Computed values

NbAl3 (#139), D0₂₂ structure, uniaxial strain (not stress) normal to (001), lateral lattice constrained by DFT-r2SCAN => small-strain constrained modulus 293 GPa
RuSi (Pm-3m), in uniaxial strain normal to (111), lateral lattice held by DFT-r2SCAN => small-strain constrained modulus 378 GPa